First-principles data

According to AMSET (r²SCAN's bands fitted to HSE06's, with spin-orbit coupling), NbKN$_2$ (space group Pna2$_1$) has a mobility with 10¹⁹ holes per cm³ at 300 K by AMSET of 30 cm²/(V s), a rate at which polar phonons scatter holes in the pure crystal at 300 K of 33.2 per ps and a share of polar phonons in the pure crystal's scattering of holes at 300 K of 90 %.